Computed values

C8H14N4OS [P-1] by r2SCAN+rVV10 -> ⟨q_Bader⟩(C) 0.36 e, ⟨q_Bader⟩(H) 0.09 e, ⟨q_Bader⟩(O) -1.22 e, ⟨q_Bader⟩(N) -0.79 e, ⟨q_Bader⟩(S) 0.23 e
Cr5 S2 Se6 [P-3m1] by r²SCAN -> ⟨q_Bader⟩(Cr) 1.27 e, ⟨q_Bader⟩(Se) -0.77 e, ⟨q_Bader⟩(S) -0.88 e
Ca2PdPt4Si3 [P-4m2] by r²SCAN -> ⟨q_Bader⟩(Ca) 1.45 e, ⟨q_Bader⟩(Pd) -0.27 e, ⟨q_Bader⟩(Pt) -1.36 e, ⟨q_Bader⟩(Si) 0.94 e
Ag1 Nb2 Se4 [P3m1] by r2SCAN+rVV10 -> ⟨q_Bader⟩(Ag) 0.33 e, ⟨q_Bader⟩(Nb) 1.45 e, ⟨q_Bader⟩(Se) -0.81 e
Hf2 In1 Zn2 [P4/mbm] by r²SCAN -> ⟨q_Bader⟩(Hf) 1.28 e, ⟨q_Bader⟩(Zn) -1.06 e, ⟨q_Bader⟩(In) -0.43 e
F6 I5 Sb1 [P-1] by r2SCAN+rVV10 -> ⟨q_Bader⟩(Sb) 3.39 e, ⟨q_Bader⟩(I) 0.20 e, ⟨q_Bader⟩(F) -0.73 e
In2 La2 Ni1 Pt3 [P3m1] by r²SCAN -> ⟨q_Bader⟩(La) 1.59 e, ⟨q_Bader⟩(Ni) -0.37 e, ⟨q_Bader⟩(Pt) -1.23 e, ⟨q_Bader⟩(In) 0.43 e
Ca2 Mn1 O4 [Cmce] by r2SCAN+U -> ⟨q_Bader⟩(Ca) 1.58 e, ⟨q_Bader⟩(Mn) 2.01 e, ⟨q_Bader⟩(O) -1.29 e